Calculated properties

| compound | symmetry | functional | remark | result |
|---|---|---|---|---|
| Au2RbCsO2 | Amm2 | r²SCAN+rVV10 shifted to the HSE06 gap | - | n (E ∥ a, λ = 589 nm) 2.48; refractive index along the b axis at 589 nm 1.84; refractive index nc at 589 nm 1.94 |
| CrLaO4Cl | C2/m | r²SCAN shifted to the HSE06 gap | - | long-wavelength index of refraction 2.03; ion-clamped dielectric constant 4.11; 589 nm refractive index 2.12; double refraction at long wavelengths 0.157; Δn at 589 nm 0.180; Abbe's number 15 |
| Sn5Pd3Ba2 | Ibam | r2SCAN meta-GGA | - | E_form -0.71 eV/atom |
| SbP4O12 | C2/c | r2SCAN meta-GGA | - | average volume per atom 13.4 A^3/atom |
| triiron tetraselenide | C2/m | r2SCAN meta-GGA | - | 450 nm reflectance 37 %; 550 nm reflectance 45 %; 633 nm reflectance 44 %; 650 nm reflectance 44 % |
| Sn2AuCa2 | C2/m | r2SCAN meta-GGA | metallic, and in good metals electrons carry most of the heat | B/G 1.74; longitudinal speed of sound 3.88 km/s; transverse speed of sound 2.21 km/s; mean sound velocity vm 2.46 km/s; θD 245 K; amorphous limit of the lattice thermal conductivity 0.52 W m⁻¹ K⁻¹ |
| RbTlBe2F6 | Imma | r2SCAN meta-GGA | - | Eg (r2SCAN, no SOC) 4.86 eV |
| AgLiS | Cmme | r2SCAN meta-GGA | - | energy separation ΔE to the next valence band 0.50 eV |
| ZnAu6Mn | C2/m | r2SCAN meta-GGA | - | magnetization M 0.00 μB/atom |
| V3AuAg2S6 | P-62m | r2SCAN meta-GGA | - | closest V–S contact distance 2.35 Å; closest Au–S contact distance 2.36 Å; closest Ag–S contact distance 2.38 Å |
| chalcopyrite copper aluminum diselenide | - | r2SCAN meta-GGA | - | ab-plane hole mass 1.2 mₑ; hole effective mass along the c axis 0.72 mₑ |
| PuNiBiO6 | P-31c | r²SCAN+U shifted to the HSE06 gap | - | real part of the refractive index at 589 nm with the electric field perpendicular to c 3.25; refractive index nc at 589 nm 3.45 |
| GaFe3V | Cmcm | r2SCAN meta-GGA | - | principal component of the electric field gradient at the vanadium site -0.76 ×10²¹ V/m²; EFG asymmetry parameter η at the V site 0.16; magnitude of the V quadrupole coupling constant 0.957 MHz; highest ν_NQR(V) 0.205 MHz; principal component of the electric field gradient at the gallium site 0.21 ×10²¹ V/m²; EFG asymmetry parameter η at the Ga site 0.34 |
| FeCe8S17 | C2/m | r2SCAN meta-GGA | - | largest sphere-integrated spin magnetic moment 3.59 μ_B |
| FrCuVF6 | Imma | r²SCAN+U | - | m*h,b 2.9 mₑ; hole effective mass along the c axis 12 mₑ; a-axis hole effective mass 28 mₑ |
| ULaBa2S6 | P2_1/c | r²SCAN+rVV10 | - | magnitude of ms(U) with SOC 1.07 μ_B |
| Ga2Pd8B | C2/m | r2SCAN meta-GGA | - | electronic density of states at the Fermi level N(EF) 0.35 per eV per atom |
| InAg2PdSr | Imm2 | r2SCAN meta-GGA | - | imaginary part of the interband dielectric function at 3 eV 6.1; imaginary part of the interband dielectric function at 5 eV 3.2 |
| Cs8H3Br4Cl | R-3m | r²SCAN+rVV10 | - | n-type DOS effective mass 0.62 mₑ; effective density of states at the conduction band edge at 300 K 1.2e+19 cm⁻³; energy distance from the lowest conduction band to the next 0.19 eV; hole effective mass mp* 15 mₑ; effective hole mass for density of states calculations 13 mₑ; effective density of states for holes at T = 300 K 1.1e+21 cm⁻³ |
| In2ScTlBr6 | R-3 | r²SCAN+rVV10 | - | ab-plane effective electron mass 1.4 mₑ; me* along c 0.91 mₑ |
| YGa2 | I41/amd | r2SCAN meta-GGA | - | product of resistivity and electron mean free path along the least favourable axis 15.0 ×10⁻¹⁶ Ω m² |
| Y3GeO2 | Immm | r2SCAN meta-GGA | - | average volume per atom 17.7 A^3/atom |
| yttrium orthoaluminate | R-3c | r2SCAN meta-GGA | - | ⟨q_Bader⟩(Y) 2.23 e; ⟨q_Bader⟩(Al) 2.60 e; ⟨q_Bader⟩(O) -1.61 e |
| ZnAg6Mg8 | R-3 | r2SCAN meta-GGA | - | principal component of the electric field gradient at the silver site -3.25 ×10²¹ V/m²; EFG asymmetry parameter η at the Ag site 0.32; principal component of the electric field gradient at the zinc site 6.16 ×10²¹ V/m²; EFG asymmetry parameter η at the Zn site 0.00; magnitude of the Zn quadrupole coupling constant 18.2 MHz; highest ν_NQR(Zn) 5.45 MHz |
| MoWTeS3 | P3m1 | r²SCAN+rVV10 | - | closest Mo–S contact distance 2.42 Å; closest W–S contact distance 2.43 Å; closest Mo–Te contact distance 2.68 Å |
| DyHCl2 | P6_3/mmc | r²SCAN+rVV10 | - | effective mass of electrons 1.30 mₑ |
| Mg3LaSb3 | R-3 | r²SCAN+rVV10 | - | convex hull distance ΔE_hull 0.0 meV per atom; energy of cohesion 3.37 eV/atom; mass per unit volume 4.44 g/cm^3; formation energy per atom including spin-orbit coupling -0.787 eV/atom |
| Ag3MgF7 | C2/m | r2SCAN meta-GGA | - | mean Ag Bader volume 16.4 Å3; mean Mg Bader volume 4.5 Å3; mean F Bader volume 13.3 Å3 |
| AlZn2Cu8 | C2/m | r2SCAN meta-GGA | - | volume-normalised absorption cross-section of a small spherical particle in water over 400–700 nm 27 μm²/μm³; volume-normalised absorption cross-section of a small spherical particle in water over 700–1350 nm 0.72 μm²/μm³ |
| AuAgCu2Pd | C2/m | r2SCAN meta-GGA | - | avg. Im ε_inter for λ from 800 to 2500 nm 17 |
| SnCrLiS4 | Imma | HSE06 hybrid DFT | - | calculated lowest direct bandgap 1.79 eV; calculated energy gap including spin-orbit interaction 1.78 eV |
| TiZn2F8 | C2/m | r2SCAN meta-GGA | - | convex hull distance ΔE_hull 59 meV per atom; energy of cohesion 4.37 eV/atom; mass per unit volume 4.24 g/cm^3 |